ZrPtSTeSe2 in Cm; HSE06+D3(BJ) (remark: doubtful: it includes the strain energy of another functional's geometry); energy of mixing from ZrPtSSe3 and ZrPtSTe3 in the Pm structure: 22.17 meV/atom